DFT results

Within DFT (r2SCAN), orthorhombic Mg2TiNbO5N(101) (Pbca, No. 61) is found to have a surface energy of 1.23 J/m².